First-principles data

Q: What does DFT-r2SCAN give for an O atom (bonded to 1 In and 3 Zn; 3.09 Å from the defect) at an O vacancy with one H 4.1 Å away (charge -1; as H on metal; the missing O was bonded to 1 In and 3 Zn; the metals nearest to the vacant site are In at 1.4 Å, Zn at 1.8 Å, Zn at 2.1 Å, Zn at 2.7 Å and Zn at 3.3 Å) in amorphous indium zinc oxide with an atomic In:Zn ratio of 1:3 (remark: not checked against measurements; a learned potential made the glass; it may ionize in a larger cell; metals trap two of the electrons, and in HSE06 such forms are almost never as stable as charge +1; without the cell's charged background, about 0.2 eV higher per unit of positive charge; with the core hole its sign may differ)?
A: The initial-state O 1s core-level shift (CLS) from the mean O binding energy in the defect-free film is -0.10 eV and the initial-state ΔBE(O 1s) vs. the same atom without the defect is 0.04 eV.

Q: What does PBEsol on HSE06 geometries give for N on O's site next to interstitial H in HfO2 (space group Pca21) (charge +1, spin 1/2, on the O site with 3 Hf at a mean 2.10 Å, about C1 symmetry, nucleus: O with 3 Hf at 2.05 to 2.14 Å, 2.88 Å from the atom with the most spin) (remark: this charge is never the stable one; the electron may be partly the host's own)?
A: The Fermi contact hyperfine coupling a_iso of ¹⁷O is -2.23 MHz, the axial component of the ¹⁷O hyperfine tensor, (A∥ − A_iso)/2 is -5.61 MHz, the e²qQ/h for ¹⁷O is 1.03 MHz and the ∫(ρ↑ − ρ↓) dV over the atom's Voronoi cell is 0.036 electrons.

Q: What does HSE06 ΔSCF on r²SCAN geometries give for a Ga atom (with a share of the trapped electrons; neighbours O at 1.91, 1.92 and 2.02 Å; nearest metal Zn at 2.54 Å; 1.55 Å from the defect) at an O vacancy with one H 2.7 Å away (charge -1; as H on metal; the missing O was bonded to 1 In, 1 Ga and 1 Zn; the metals nearest to the vacant site are Ga at 1.6 Å, Zn at 1.7 Å, In at 2.3 Å, Zn at 3.2 Å and Zn at 3.7 Å) in non-crystalline In–Ga–Zn oxide with [In]:[Ga]:[Zn] = 5:1:6 (remark: not checked against measurements; a learned potential made the glass; it may ionize in a larger cell; metals trap two of the electrons, and in HSE06 such forms are almost never as stable as charge +1; without the cell's charged background, about 0.2 eV higher per unit of positive charge)?
A: The Ga 2p core-level shift (CLS) from the mean Ga binding energy in the pristine film is -0.58 eV.

Task: estimate the HSE06-D3(BJ)//r²SCAN+rVV10 result for the etch step (*Si)3CH + CH3(g) → (*Si)3C• + CH4(g) (CH3• taking H) on hydrogen-terminated 4H-SiC(000-1) with one C-H bond per top-layer C atom (periodic slab with a lateral area of 0.98 nm²) (remark: on the hexagonally stacked one of this polytype's two terraces).
Answer: vacuum-aligned lowest unoccupied level of the product slab, free of gaseous products -2.73 eV

Task: estimate the r²SCAN ΔSCF result for an O atom (neighbours Ga at 1.84 Å (which has 4 O), Ga at 1.86 Å (4 O), Zn at 1.96 Å (4 O)) in amorphous gallium zinc oxide with an atomic Ga:Zn ratio of 2:1 (undefected host, quenched structure no. 5) (remark: not checked against measurements; a learned potential made the glass).
Answer: O 1s core-level shift (CLS) from the mean O binding energy in the pristine film 0.17 eV

Q: What does ωB97M-V/SMD//B3LYP-D4 with no outer waters give for the aqueous conversion of [Sc(C2HO4)(H2O)5]²⁺ (distorted pentagonal bipyramidal, singlet, ligand bound by 2 carboxyl O, protonated at carboxyl O) to [Sc(C2HO4)(H2O)7]²⁺ (dodecahedral, singlet, ligand bound by 1 carboxyl O, protonated at carboxyl O) (balanced by liquid water; ligand, in any protonation state: oxalate) (remark: not checked against measurements)?
A: The standard free energy change ΔG° at 25 °C is 33.4 kJ mol⁻¹.

Task: estimate the DFT-r2SCAN result for a Ga atom (with a share of the trapped electrons; neighbours O at 1.90, 1.92 and 1.98 Å; nearest metal Ga at 2.54 Å; 2.54 Å from the defect) at interstitial H (charge -1; as a hydroxyl; nearest metals Ga at 2.4 Å, Ga at 2.5 Å, Ga at 2.5 Å, Ga at 2.7 Å and Ga at 2.8 Å) in amorphous indium gallium oxide with an atomic In:Ga ratio of 1:5 (remark: not checked against measurements; a learned potential made the glass; metals trap two of the electrons, and in HSE06 such forms are almost never as stable as charge +1; without the cell's charged background, about 0.2 eV higher per unit of positive charge; with the core hole its sign may differ).
Answer: initial-state Ga 1s core-level shift (CLS) from the mean Ga binding energy in the defect-free film 0.11 eV and initial-state ΔBE(Ga 1s) vs. the same atom without the defect 0.60 eV

Task: estimate the r²SCAN ΔSCF on HSE06 geometries result for an O atom (bonded to 2 Si at 1.64 to 1.66 Å with an angle of 131°; 5.0 Å from the defect's centre; 1.5 Å into the amorphous SiO2 from the interface) at interstitial H (charge +1; 0.3 Å into the β-Ga2O3 from the interface) in a stack of β-phase Ga2O3(-201) with an amorphous SiO2 overlayer (remark: atoms' shifts narrowly missed their lab check; one small model of the interface; a lower structure may be missing; includes this model's interface dipole).
Answer: ΔEB(O 1s) relative to the mean line in defect-free β-Ga2O3 1.92 eV

Task: estimate the LC-ωPBE-D3(BJ)/SMD//B3LYP-D4 result for wet-chemical oxidation of the Ge–Ge bond in the germanium model Ge(OH)F2-GeH3 with aqueous H2O2 as the oxidant (microsolvated by 3 additional H2O, c(etchant) = 1 mol/L, oxidation in multiple steps) (remark: this method missed its lab check).
Answer: complexation free energy at 25 °C (reactant complex minus separated reactants) 29.2 kJ mol⁻¹, free energy of the first TS referenced to the isolated reactants, Ge-O forming, Ge-Ge breaking, 2 H transferred, T = 25 °C 80.6 kJ mol⁻¹, Gibbs energy of the first intermediate relative to the separated reactants (with the bond broken and nothing in its place, 25 °C) 61.3 kJ/mol, G_rel of Int2 (bond cleaved without replacement, T = 25 °C, isolated reactants as zero) 52.0 kJ mol⁻¹, Gibbs energy of the third transition state relative to the separated reactants (Ge-O forms, O-O breaks and 3 H transfers, 25 °C) 144.2 kJ/mol and ΔG(separated reactants → product complex) at 25 °C -344.7 kJ mol⁻¹

Q: What does LC-ωPBE-D3(BJ)/SMD//B3LYP-D4 give for aqueous acid attack by H3O⁺ on cluster-modeled SiO2 (Si(OH)F2-OSiH3) with hydrolytic Si-O bond rupture (1 additional explicit water molecule(s), etchant 1 mol/L, associative pathway) (remark: this method missed its lab check; the change with temperature is unreliable; with so few waters the barrier may be far off)?
A: The common logarithm of the transition-state theory (TST) rate per bond per second in 1 molar etchant at 80 °C is -3.8 and the common logarithm of the transition-state theory (TST) rate per bond per second in 1 molar etchant at 160 °C is -2.3.

Task: estimate the ωB97M-V/SMD//B3LYP-D4 result for NH3-assisted hydrolysis of the Si–N bond in the silicon oxynitride cluster model Si(OSiH3)3-NHSiH3 in aqueous solution (1 M etchant, 3 more waters treated explicitly, associative channel) (remark: this method missed its lab check).
Answer: complexation free energy at 25 °C (reactant complex minus separated reactants) 32.8 kJ mol⁻¹, Gibbs energy of activation Δ‡G for TS1 measured from the isolated reactants (formation of the Si-O bond, 25 °C) 52.5 kJ mol⁻¹, Gibbs energy change from the separated reactants to the first intermediate (adduct) at 25 °C 50.4 kJ mol⁻¹, relative free energy at 25 °C of the adduct formed as the second intermediate, with the sum of the isolated reactants set to zero 30.8 kJ mol⁻¹, Gibbs free energy change at 25 °C from the isolated reactants to the third transition state (transfer of hydrogen) 61.1 kJ mol⁻¹ and free energy of adduct intermediate IM3 with respect to the isolated reactants at 25 °C 26.2 kJ mol⁻¹

Task: estimate the DFT-HSE06 result for interstitial Zn in α-Ga2O3 (space group R-3c) (charge +2).
Answer: Zn–O interatomic distance (6 closest O neighbours) 2.04 Å, spring constant along the Zn–O axis for each of the 6 nearest O atoms 4.5 eV/Å², Zn–Ga interatomic distance (2 closest Ga neighbours) 2.35 Å and spring constant along the Zn–Ga axis for each of the 2 nearest Ga atoms 8.7 eV/Å²

Q: What does optB86b-vdW on r²SCAN geometries give for a germanium substitutional on aluminum (Ge_Al) in Ni2Al3 (space group P-3m1, #164) (energetically preferred site among the inequivalent ones) (remark: not checked against measurements)?
A: The dissolution energy of Ge with elemental bulk Ge and Al as reference states is 0.43 eV.

Task: estimate the r²SCAN ΔSCF on HSE06 geometries result for a Hf atom (bonded to 5 O at 1.94 to 2.12 Å; 3.2 Å from the defect's centre; 1.4 Å into the amorphous HfO2 from the interface) at an O vacancy with added 2 H (charge +4; 0.3 Å into the amorphous HfO2 from the interface) in a stack of a-HfO2 on a-SiO2 (remark: atoms' shifts narrowly missed their lab check; one small model of the interface; includes a wider rearrangement of the stack; an unsure alignment; the passivant doesn't stay bonded at the defect; the frozen core made Hf's shifts 21% too large in test molecules).
Answer: Hf 4f BE shift (reference: mean peak position inside the amorphous HfO2, defect absent) 1.21 eV

Task: estimate the r²SCAN+rVV10 result for the band of the bend of GeH bonded to Ge and two Si (2 modes per cell) at the reacting site before the step Br* + H* → HBr(g) (at two bonded surface atoms (Ge-Br and Ge-H)) on Si(110) surface with all other sites capped by H (lateral cell size 1.3 nm²) (remark: not checked against measurements).
Answer: IR intensity per cell with the field normal to the surface 1.1 km/mol

Task: estimate the harmonic transition-state theory on rev-vdW-DF2 result for the dissociation of adsorbed WOF4 into adsorbed WF4 and O on I-covered, Si-terminated tetragonal WSi2(112) (5.6 I nm⁻²) (simulation cell of 1.24 nm² in the surface plane) (remark: this method missed its lab check on clean surfaces' barriers; the layer has a lower arrangement that the search missed; the surface itself rearranges; the layer rearranges into a higher form than its reference, and a lower one may exist; may include a further rebuilding of the surface; DFT didn't follow the whole path; may be too fast, as any rise to the separated fragments isn't counted).
Answer: log10 of the reactive sticking coefficient at 300 °C, neglecting site blocking by the layer -22.9